Computed values

| Formula | Space group | System | Functional | Remark | Result |
|---|---|---|---|---|---|
| tungsten (W) | Pm-3n, No. 223 | vacancy-trapped hydrogen, energetically preferred W site, 4 W in the coordination shell of H | r2SCAN | - | shortest H-W interatomic distance 1.97 Å; H–vacancy distance (vacancy on the nearest ideal W site) 1.47 Å |
| cleavage of the Ge–O bond by HCl in water for the GeF3-OSiH3 cluster model of oxidized SiGe | - | 3 more waters included explicitly, 1 mol dm⁻³ etchant with its components already associated, proceeds associatively | LC-ωPBE-D3(BJ)/SMD//B3LYP-D4 | this method missed its lab check; in ωB97M-V/SMD it lies below a neighboring minimum, so is no barrier from that side | Gibbs energy ΔG of transition state 3 (hydrogen transfer step) with respect to infinitely separated reactants at 25 °C -37.7 kJ mol⁻¹; Gibbs free energy change at 25 °C from the separated reactants to transition state 4 (H-transfer step) -22.1 kJ mol⁻¹ |
| thermal ALD of Ir on Ir(111) from Ir(acac)3, then chd | - | doses: 10 Pa for 2 s then 100 Pa for 10 s, with 5 s purges, acac: acetylacetonate, chd: 1,3-cyclohexadiene | a mean-field microkinetic model on r2SCAN+rVV10//rev-vdW-DF2 (worse than guessing on published processes) | this model missed its lab check; the model has no sink for the precursor's carbon, so any that stays limits growth; no growth of Ir; that may be false, as this functional puts deposition too far uphill; not yet steady | net Ir loading per cycle at T = 100 °C 0.00 atoms/nm² |
| gas-phase addition pathway from MoO2Br2 + SiH4 to MoH(O)(SiH3O)Br2 | - | - | ωB97X-D3(BJ) | - | Si–H distance in the product (broken bond) 4.09 Å; Si-H Mayer BO (cleaved bond, product) 0.00; r(Mo–H) for the bond formed in the product 1.66 Å; Mayer bond order (MBO) of the newly formed Mo–H bond in the product 0.90; r(Si–O) for the bond formed in the product 1.67 Å; Mayer bond order (MBO) of the newly formed Si–O bond in the product 0.95 |
| ferroelectric orthorhombic phase of HfO2 with 75% Zr on cation sites, the dopants filling neighbouring cation layers perpendicular to [010] one after another | - | Zr24Hf8O64 periodic cell, no epitaxial constraint, relaxed lattice | r2SCAN | - | a-axis lattice parameter 5.276 Å; unit-cell parameter b 5.062 Å; c-axis lattice parameter 5.087 Å |
| monoclinic hafnium oxide | - | N–N complex (N_O–N_O), charge -1, spin 1/2, on the O site with 4 Hf at a mean 2.20 Å and the O site with 4 Hf at a mean 2.20 Å, about Ci symmetry, nucleus: Hf with 6 O at 2.04 to 2.26 Å and 1 N at 2.17 Å, 2.17 Å from the atom with the most spin, mean of 2 alike | HSE06 | this charge is never the stable one; the isotropic part lacks core polarization | ¹⁷⁷Hf isotropic hyperfine parameter a_iso 11.4 MHz; axial hyperfine constant b of hafnium-177 with A∥ = a + 2b 2.19 MHz |
| pseudomorphic Mo film on Ir(100) | - | 1-ML overlayer | r2SCAN+rVV10 | - | work function Φ 4.95 eV; minimum first-layer–substrate Ir distance 2.70 Å; atoms-in-molecules (AIM) charge per atom of the first layer 0.41 e; unsigned Hirshfeld spin moment per atom in the outermost layer 0.00 μ_B; surface-layer d-band centre with respect to the Fermi level -0.26 eV |
| SiO2(101) (α-cristobalite, 4.9 single silanols/nm²) | - | reaction O-SiHCl2* + H → O-SiHCl* + HCl (ligand's removal by a hydrogen atom; following O-H* + SiHCl3 → O-SiHCl2* + HCl; the grafted Si is bonded to one O of the surface), 1.63 nm² supercell | RPBE//r2SCAN+rVV10 | not checked against measurements | final-state energy with the by-product desorbed, referenced to the isolated reactants 0.03 eV; energy of the adsorbed products relative to the separated reactants, prior to desorption 0.00 eV; desorption energy of the gas-phase product 0.03 eV |
| (33-61) boundary between twin-related grains of WC-type TaN | - | - | r2SCAN + Landauer transport | this method missed its lab check on pure metals' clean boundaries; sensitive to the cell, as the crystal has few channels | specific resistance of the spin-up channel 209 fΩ m²; RA_↓ 694 fΩ m² |
| anatase polymorph of TiO2 doped substitutionally with 2 In (for Ti) and interstitially with 2 Li per 8 formula units | - | stress-free P1 structure, lowest-energy arrangement identified, parent anatase axes, a ≤ b | r2SCAN+rVV10 | this method missed its lab check | soft phonon frequency for polarization along a 232 cm^-1; frequency of the soft mode polarized along b 242 cm^-1; soft TO mode frequency for E ∥ c 351 cm^-1; a-axis soft-mode contribution normalized to the a-axis ionic dielectric constant 0.32; relative contribution of the soft mode to the lattice dielectric constant along b 0.13; soft-mode fraction of the ionic dielectric constant along c 0.10 |
| sinoite (disilicon dinitride oxide) | - | Al–vacancy complex (Al_Si–V_N), charge 0, atom: O with 1 Si at 1.61 Å and 1 Al at 1.67 Å, 1.7 Å from the defect | r2SCAN ΔSCF | such values missed their lab check | O 1s binding energy shift with respect to the pristine bulk -0.64 eV; initial-state contribution to the O 1s core-level shift relative to the perfect crystal -0.53 eV; final-state term of the O 1s CLS (referenced to the defect-free bulk) -0.11 eV |
| gas-phase reaction In(NMe2)2(OH) → In(NMe2)(OH) + NMe2 | - | - | a collision-limit estimate on ωB97M-V//PBE0-D3(BJ) | not checked against measurements | log10 of the upper limit to the high-pressure-limit rate constant (s⁻¹) at 200 °C -5.7; log10 of the upper limit to the high-pressure-limit rate constant (s⁻¹) at 300 °C -1.3; log10 of the upper limit to the high-pressure-limit rate constant (s⁻¹) at 400 °C 1.8 |